Calculations on KCu3Se2 (P-3m1) with DD-r2SCANH with spin-orbit coupling yield a lowest direct band-to-band transition energy minus band gap in DD-r2SCANH of 0.39 eV.